methylated amorphous SiO₂ as a model for SiOCH, with 2.8 Si–CH₃ nm⁻² and 1.4 OH nm⁻², reaction C3H9Si* + NH3 → C3H11NSi + H* at a full inhibitor layer of (dimethylamino)trimethylsilane (bound by SiMe3(NMe2) + H* → SiC3H9* + C2H7N; 0.7 per nm²), supercell area 1.45 nm², p_gas = 10 Pa
functional: transition-state theory on HSE06-D3(BJ)//r²SCAN+rVV10
remark: r2SCAN+rVV10 missed its lab check on layers' densities and losses; one patch of a glass that a learned potential made; the slab may have a lower form
Arrhenius activation energy of the surface reaction starting from the adsorbed state at 250 °C: 1.48 eV
log10 of the forward rate constant from the adsorbed state (s⁻¹) at 250 °C: -4.4
common logarithm of the rate coefficient for the reverse process (per second) at 250 °C: 2.3
kB T² d ln k_des/dT for the gaseous product at 250 °C: 0.85 eV
log10 of the rate coefficient for desorption of the gaseous product in s⁻¹ at 250 °C: 9.8
lg of the reactive collision probability at the surface at 250 °C: -16.0

amorphous Si₃N₄ with 4.3×10¹⁴ cm⁻² NH₂ and 4.3×10¹⁴ cm⁻² NH, reaction N-H* + benzaldehyde → N-(benzaldehyde·H)*, supercell area 1.16 nm², p_gas = 10 Pa
functional: transition-state theory on optB88-vdW//r²SCAN+rVV10
remark: r2SCAN+rVV10 missed its lab check on sticking probabilities; its edge-sharing tetrahedra may be unusually reactive; one patch of a glass that a learned potential made; the slab has a lower form
Arrhenius activation energy of the surface reaction starting from the adsorbed state at 250 °C: 1.04 eV
log10 of the forward rate constant from the adsorbed state (s⁻¹) at 250 °C: -0.1
common logarithm of the rate coefficient for the reverse process (per second) at 250 °C: 1.4
log10 of the site-normalised forward rate (s⁻¹) at 250 °C, reverse step neglected: -5.5